First-principles data

1. orthorhombic PbZn2SiN4 (Pmn21), temperature: 300: Boltzmann equation in PET-MAD, on a structure that the potential relaxed and DFT didn't average lattice thermal conductivity at 300 K from the Boltzmann transport equation with a machine-learned potential 23.52 W m⁻¹ K⁻¹, lattice thermal conductivity along the most conductive direction at 300 K from the Boltzmann transport equation with a machine-learned potential 25.31 W m⁻¹ K⁻¹, smallest eigenvalue of κ_lat (ML potential, phonon BTE, T = 300 K) 21.28 W m⁻¹ K⁻¹, ratio of maximum to minimum directional lattice thermal conductivity at 300 K from the Boltzmann transport equation with a machine learning interatomic potential 1.19, orientation-averaged phonon thermal conductivity at 300 K excluding phonon-isotope scattering (BTE with MLIP force constants) 24.06 W m⁻¹ K⁻¹, mean ratio of phonon linewidth to phonon frequency at 300 K from the Boltzmann equation with MLIP force constants 0.84 %
2. triclinic Ca2V2O7 (P-1): HSE calculated minimum direct band gap 4.97 eV
3. orthorhombic Li2MgBr4 (Cmmm): r²SCAN+rVV10 crystal density 3.69 g/cc, decomposition energy (negative if stable) -1 meV atom⁻¹, cohesive energy 3.30 eV per atom
4. YCu2Si2 (P4/nmm), (100) surface: r²SCAN surface formation energy 1.5 J m⁻²